Computed values

Formula  Space group  Case  Functional  ¹⁴N Fermi contact hyperfine constant [MHz]  ¹⁴N anisotropic hyperfine constant b (A∥ = a + 2b) [MHz]  ¹⁴N nuclear quadrupole coupling constant [MHz]  Local spin population from Voronoi analysis [electrons]
wurtzite AlN  P63mc  Hf on Al's site next to Li on Al's site, charge +1, spin 1, about Cs symmetry, nucleus: N with 3 Al at 1.89 to 1.91 Å and 1 Li at 2.14 Å, with the most spin, mean of 2 alike  PBEsol on HSE06 geometries  6.55  13.7  4.24  0.598